When an N atom (bonded to 1 H at 1.02 Å and 2 Si at 1.75 to 1.81 Å; 2.7 Å from the defect's centre; 2.2 Å into the amorphous Si3N4 from the interface at the N face (000-1) of Al0.25Ga0.75N) at an N vacancy (charge 0; spin moment 1 μB; 3.7 Å into the amorphous Si3N4 from the interface at the N face (000-1) of Al0.25Ga0.75N) in a stack of Si3N4 on the polar faces of Al0.25Ga0.75N is calculated with DFT-HSE06 (remark: one small model of the interface; the carrier is trapped on other atoms nearby), the ground-state intrinsic atomic orbital charge q<sub>IAO</sub> of N is -0.96 e.